First-principles data

| Formula | Space group | Case | Theory | Remark | Result |
|---|---|---|---|---|---|
| elementary step CHCC* + * → CH* + C2* on Ru(0001) | - | - | harmonic transition-state theory on optB88-vdW//rev-vdW-DF2 | the same calculation in rev-vdW-DF2 missed its lab check on barriers | 200 °C forward rate constant, log10(k/s⁻¹) 2.3; 300 °C forward rate constant, log10(k/s⁻¹) 4.1; 400 °C forward rate constant, log10(k/s⁻¹) 5.4; log10 of the backward rate constant in site⁻¹ s⁻¹ at 300 °C and unit coverages 2.2 |
| amorphous InGaZnO_x (In/Ga/Zn molar ratio 4/1/1) | - | O atom (bonded to 2 In and 2 Ga; 3.07 Å from the defect) at interstitial H (charge +1; as a hydroxyl; nearest metals In at 2.5 Å, In at 2.6 Å, In at 2.8 Å, Ga at 3.1 Å and In at 3.1 Å) | DFT (r2SCAN) | such values missed their lab check; a learned potential made the glass | nuclear quadrupole coupling constant C_Q of ¹⁷O 3.74 MHz; quadrupole asymmetry parameter η 0.62 |
| Mo₃Al | Pm3̄n | suspended (111)-oriented film, 0.46 nm in thickness,, 7 atomic planes thick, aluminum outermost on each side | DFT (r2SCAN) | not checked against measurements | formation energy per atom relative to the bulk compound at 0 K (chemical potential of excess atoms taken from aluminum metal) 1.174 eV/atom; surface energy per nominal area at 0 K (excess atoms referenced to Al metal) 2.88 J/m² |
| niobium at the Σ11 (113)[11̄0] symmetric tilt boundary of body-centered cubic Mo | - | ground-state solute position, one solute per 0.99 nm² of boundary | DFT (r2SCAN) | - | closest Nb-Mo separation at the solute atom 2.70 Å; Q_Bader(Nb solute) 0.90 e; Voronoi atomic volume of segregated Nb 20.2 Å3 |
| alpha-quartz SiO₂ | - | Cu replacing Si, ground-state configuration in each charge state | DD-r²SCAN | the supercell may bias an open shell's anisotropy; not checked against measurements | lowest eigenvalue of the elastic dipole tensor in charge state -1, with the Fermi level at the VBM (positive for lattice expansion) 0.1 eV; elastic dipole tensor, middle principal component, q = -1, EF at VBM, positive if the defect expands the lattice 0.8 eV; P1 in the -1 charge state for EF = Ev (elastic dipole principal values ordered P1 ≥ P2 ≥ P3, positive for dilatation of the crystal) 4.3 eV |
| CCCCC/RhAl(110) with mixed Al/Rh termination | - | - | optB88-vdW//rev-vdW-DF2 | the same calculation in rev-vdW-DF2 missed its lab check | reaction energy of formation from gaseous CH₄ and gaseous H₂ 9.83 eV |
| amorphous MoO₃ with 4.1 × 10¹⁴ OH/cm² (model of Mo native oxide) | - | reaction OH* + Hacac → acac* + H2O (Hacac = acetylacetone (enol)), cell footprint 1.46 nm² | rev-vdW-DF2//r²SCAN+rVV10 | not checked against measurements; one patch of a glass that a learned potential made | reaction energy to the adsorbed products, relative to the separated reactants -0.44 eV; net reaction energy with reactants and products at infinite separation 0.79 eV; overall energy change from isolated reactants to isolated products (with annealing of the surface) -0.12 eV; energy cost of desorbing the volatile by-product 1.23 eV |
| SiMe3(NMe2) adsorbed on hydroxylated monoclinic HfO2(-111), with 2.3 terminal OH and 2.3 bridging OH per nm² | - | 0.76 intact molecules per nm² | r²SCAN+rVV10 | not checked against measurements | energy of adsorption, negative when adsorption is favorable -1.25 eV |
| GaSb | F4̄3m | C substituting for Ga at the (110) antiphase boundary, charge state +1 | r²SCAN (VASP) | - | Bader charge of C at the site nearest the fault plane -1.1 e; d_min(C–Ga) at the site closest to the fault plane 2.112 Å; C off-site displacement (site nearest the fault plane) 0.07 Å; Bader charge on C in the bulk-like region far from the fault -1.1 e; shortest C–Sb bond length far from the fault 2.312 Å; C off-site displacement (far from the fault plane) 0.03 Å |
| 4H-SiC(0001), with one H on each top Si atom, after adsorbing 24.4 O per nm² | - | simulation cell with a 0.98 nm² cross-section parallel to the surface | r²SCAN+rVV10 | a rebuilt layer, which a real surface needn't reach; on the hexagonally stacked one of this polytype's two terraces | mean Bader atomic charge qB of added O bonded to 2 neighboring Si, one or more of them over 0.6 Å higher than the O -1.68 e; d_avg(O–Si) for introduced O bound to 2 Si (the highest of them more than 0.6 Å above that O) 1.629 Å |
| AlMe3 adsorbed on hydroxylated wurtzite ZnO(10-10), with 3.0 terminal OH, 3.0 bridging OH and 3.0 H2O per nm² | - | coverage 0.75 per nm², intact | r²SCAN+rVV10 | a bond of the surface opens | shortest Al-O bond length between adsorbate and surface 1.87 Å; maximum change in Al–C bond length upon adsorption 0.055 Å |
| non-crystalline InGaZnO₄ | - | Ga atom (neighbours O at 1.89, 1.89, 1.92 and 2.01 Å; H at 1.75 Å; nearest metal Ga at 2.95 Å; 1.75 Å from the defect) at interstitial H (charge -1; as H on metal; nearest metals Ga at 1.8 Å, In at 2.0 Å, Zn at 2.3 Å, Ga at 2.9 Å and In at 3.2 Å) | LAK ΔSCF on r²SCAN geometries | not checked against measurements; a learned potential made the glass; usually not the lowest form at this charge; includes a lasting rearrangement of the glass; without the cell's charged background, about 0.2 eV higher per unit of positive charge | ΔEB(Ga 2p) with respect to the pristine-film Ga average -0.16 eV |
| isolated neutral Si–Hf diatomic system | - | zero of energy at infinitely separated atoms, lowest electronic state obtained | scalar-relativistic MP2 | not checked against measurements | E_int at R = 0.25 Å 9487.3 eV; E_int at R = 0.3 Å 6011.9 eV; E_int at R = 0.5 Å 1439.1 eV; E_int at R = 0.6 Å 782.7 eV; E_int at R = 0.7 Å 458.5 eV; E_int at R = 0.8 Å 287.0 eV |
| non-crystalline Si₃N₄ with 4.3 surface NH₂ and 4.3 surface NH per square nanometer | - | reaction N-H* + Ru(EtCp)2 → N-Ru(EtCp)* + EtCpH (Ru(EtCp)2 = bis(ethylcyclopentadienyl)ruthenium) at a full inhibitor layer of CF3COOH (bound by CF3COOH + NH2* → C2O2F3* + NH3; 3.4 per nm²), less one molecule per cell,, 1.16 nm² supercell, gas pressure 10 Pa | transition-state theory on rev-vdW-DF2//r²SCAN+rVV10 | not checked against measurements; its edge-sharing tetrahedra may be unusually reactive; one patch of a glass that a learned potential made; the slab has a lower form; with estimated vibrations | Arrhenius activation energy Ea with the adsorbed state as initial state, T = 250 °C 2.82 eV; log10 k_fwd (k_fwd in s⁻¹, adsorbed reactant) at 250 °C -14.2; log10 of the reverse rate constant in s⁻¹ at 250 °C 7.8; Arrhenius activation energy for desorption of the gaseous product at 250 °C 0.80 eV; log10(k_des/s⁻¹) of the gaseous product at 250 °C 10.7; log10 of the fraction of impinging molecules that react at 250 °C -26.4 |
| wurtzite AlN | P63mc | Ir on Al's site | DD-RSH-CAM | - | nearest-neighbour Ir–N distance, charge state -4 2.10 Å; Ir displacement from the ideal lattice site, charge state -4 0.61 Å |
| interstitial oxygen in amorphous indium gallium zinc oxide (In:Ga:Zn = 10:1:1) | - | site whose relaxed q = 0 state is a peroxy group, bonds in Å: first O to Zn 2.00 and In 2.14, second O to In 2.17 and 2.41 | HSE06 (relaxed in HSE06) | a learned potential made the glass; not checked against measurements, and a related check on crystals missed; one site in one model | trap level Et − Ev (0/2-) 1.49 eV |
| hydroxyl-covered α-Al₂O₃(0001) surface bearing 15.3 bridging OH groups nm⁻² | - | reaction O-AlMe2* + O3 → O-AlMe(OOOMe)* (oxidant's insertion; following O-H* + AlMe3 → O-AlMe2* + CH4; the grafted Al is bonded to one O and one OH of the surface), cell cross-section 1.37 nm² parallel to the surface | transition-state theory on HSE06-D3(BJ)//r²SCAN+rVV10 | not checked against measurements; a barrierless path may exist; a lower path may exist; a spin crossing wasn't calculated; its electronic state is in doubt; one determinant describes ozone poorly; the surface has already gained unpaired spins | log10 k (s⁻¹) for barrier crossing from the adsorbed state, 100 °C 7.8; log10 k (s⁻¹) for barrier crossing from the adsorbed state, 200 °C 8.6; log10 k (s⁻¹) for barrier crossing from the adsorbed state, 300 °C 9.2; log10 k (s⁻¹) for barrier crossing from the adsorbed state, 400 °C 9.6 |
| TiN | Fm-3m | under a constant hydrostatic pressure of 4 GPa, in tension along [111], other stresses relaxed, stress and strain counted from the hydrostatic state | DFT (r2SCAN) | past the first instability in r2SCAN | d_min(Ti–N) at peak stress (neighbor pairs of the unstrained lattice) 2.39 Å; largest separation of initially neighbouring titanium and nitrogen atoms at the highest stress reached 2.39 Å |
| CCCCC* dissociation into CCCC* and C* on the Si-terminated Mo₃Si(110) surface | - | - | optB88-vdW//rev-vdW-DF2 | the same calculation in rev-vdW-DF2 missed its lab check; the barrier may be far too high, as the path may not begin at the reactant's lowest pose | activation energy (Ea) relative to the adsorbed reactant state 1.45 eV |
| HfZrO4 | Pc | C on O's site, polar orthorhombic phase, Hf and Zr in alternate (001) planes, charge +3, spin 1/2, on the O site with 2 Hf and 2 Zr at a mean 2.19 Å, about C1 symmetry, nucleus: Hf with 7 O at 2.03 to 2.25 Å, 3.2 Å from the atom with the most spin | hybrid DFT (HSE06) | the isotropic part lacks core polarization | ¹⁷⁷Hf principal hyperfine coupling constant (smallest in magnitude) 28.7 MHz; intermediate-magnitude principal value of the ¹⁷⁷Hf hyperfine tensor 29.2 MHz; ¹⁷⁷Hf HFC principal value Aii (greatest in magnitude) 34.7 MHz |
| reaction Hf(N(CH3)2)(NH)* + H* → Hf(NH)* + HN(CH3)2* on Hf/N-terminated HfN(100) | - | - | r²SCAN+rVV10//rev-vdW-DF2 | this method puts whole depositions too far uphill; the program warned about an electronic state | reaction energy at infinite separation of the adsorbed species 1.89 eV |
| O vacancy with added Cl near the interface of orthorhombic Hf0.5Zr0.5O2(100) on amorphous SiO2 | - | orthorhombic Hf₀.₅Zr₀.₅O₂ side, distance to interface 1 = 0.3 Å | DFT (r2SCAN) | one site in one model; includes a wider rearrangement of the stack; not checked against measurements | Cl binding energy at fixed charge state q = +2 (free-atom reference, positive = bound) 0.37 eV; Cl binding energy at fixed charge state q = +1 (free-atom reference, positive = bound) 3.99 eV; Cl binding energy at fixed charge state q = 0 (free-atom reference, positive = bound) 1.97 eV; Cl binding energy at fixed charge state q = -1 (free-atom reference, positive = bound) 3.06 eV; binding energy (positive if bound) relative to a free Cl atom (Fermi level at the VBM of orthorhombic Hf0.5Zr0.5O2) 0.37 eV; binding energy (positive if bound) relative to a free Cl atom (Fermi level at mid-gap of orthorhombic Hf0.5Zr0.5O2) 2.45 eV |
| wurtzite AlN co-doped with 4.17% C and 4.17% O on the anion sublattice | - | unstrained single-domain Al₄₈C₂N₄₄O₂ supercell | DFT-LDA | not checked against measurements | elastic tensor component C11 386 GPa; elastic tensor component C12 142 GPa; elastic tensor component C13 113 GPa; elastic tensor component C33 351 GPa; elastic tensor component C44 113 GPa |
| gaseous IrH(CO)3 | - | name: tricarbonylhydridoiridium | ωB97M-V without VV10//ωB97X-D3(BJ) | not checked against measurements | mean static electronic polarizability ⟨α⟩ 12.8 Å3 |
| α-GaN | - | N self-interstitial, charge +2, spin 1/2, about C1 symmetry, nucleus: Ga with 4 N at 1.91 to 1.96 Å, 4.64 Å from the atom with the most spin | r²SCAN on HSE06 geometries | - | e²qQ/h for ⁶⁹Ga -11.8 MHz; site spin magnetisation (Voronoi-cell integration) 0.003 electrons |
| gas-phase dissociation Ta(NtBu)(NH2)⁺ → Ta(NtBu)⁺ + NH2 | - | - | ωB97M-V//ωB97X-D3(BJ) | not checked against measurements; a ground state's spin is unsure; spin-contaminated | ΔE of dissociation at 0 K 4.57 eV |
| cleavage of chlorine from surface-bound AlHCl₂, with AlHCl and Cl both staying adsorbed, on RuAl(100) terminated by aluminum | - | - | rev-vdW-DF2 | this method missed its lab check | activation energy (Ea) relative to the adsorbed reactant state 0.59 eV; energy of the activated complex relative to the reactant in the gas phase -1.94 eV |
| amorphous In-Ga-Zn oxide (In:Ga:Zn = 2:1:1) | - | H atom (neighbours In at 1.78 Å (which has 4 O), Zn at 1.88 Å (4 O); nearest O at 2.52 and 2.63 Å) at an O vacancy holding one H (charge -1; as H on metal; the missing O was bonded to 3 In and 1 Zn; nearest metals In at 2.0 Å, In at 2.1 Å, Zn at 2.3 Å, In at 2.5 Å and Zn at 3.3 Å) | DFT (r2SCAN) | such values missed their lab check, which had only other elements; a learned potential made the glass; it may ionize in a larger cell; metals trap two of the electrons, and in HSE06 such forms are almost never as stable as charge +1; includes a lasting rearrangement of the glass | ²H quadrupole coupling constant C_Q 0.053 MHz; quadrupole asymmetry parameter η 0.27 |
| CoSi2 | Fm-3m | fluorite-type structure, under a constant hydrostatic tension of 2 GPa, in tension along [100], other stresses relaxed, stress and strain counted from the hydrostatic state | DFT (r2SCAN) | run without spin, though a magnetic state lies lower at the highest stress; past the first instability in r2SCAN | spacing of the Si-Si neighbours stretched most by the load at 60% strain in tension 4.265 Å; spacing of the Si-Si neighbours stretched most by the load at 62.5% strain in tension 4.332 Å; spacing of the Si-Si neighbours stretched most by the load at 65% strain in tension 4.398 Å |
| P_Mo defect 1.1 Å beneath the Si-terminated surface of tetragonal MoSi₂(112) | - | optimized geometry has P off its nominal site | RPBE on rescaled rev-vdW-DF2 geometries | the same calculation in rev-vdW-DF2 missed its lab check on pure metals | substitutional incorporation energy (P source: gaseous PH₃ minus 3/2 H₂, Mo sink: crystalline Mo) 2.44 eV; energy change on moving the impurity to this site from an equivalent site 5.0 Å below the surface -2.19 eV |
| AsH₃ adsorbed on clean Si(100)-(2×2), primitive cell, buckled dimers | - | coverage 0.85 per nm², reacted: split into AsH2 (on Si) and H (on Si), 1 As-H bond opened | ωB97M-V//r²SCAN+rVV10 | the same calculation in r2SCAN+rVV10 missed its lab check; other products may be lower | adsorption energy with surface reaction, referenced to the gas-phase molecule (exothermic negative) -2.13 eV |
| Ge(111), with one H on each top Ge atom | - | etch step (*Ge)SiH2F + H2O(g) → *GeH + SiH2F(OH)(g) (H2O breaking the last Si-Ge back bond), 1.25 nm² cell | HSE06-D3(BJ)//r²SCAN+rVV10 | its k-points omit Γ, so the gap may be too wide | theoretical energy gap Eg of the thin slab with its surface states prior to the reaction 1.82 eV; E_HOMO − E_vac of the slab before reaction -4.96 eV; pre-reaction lowest unoccupied energy level of the slab with respect to vacuum -3.14 eV; theoretical transition-state bandgap of the thin slab with surface states 1.79 eV; theoretical Eg (thin slab with surface states, after the step, any gaseous product desorbed) 1.82 eV; E_HOMO − E_vac of the slab (after the step, any gaseous product desorbed) -4.87 eV |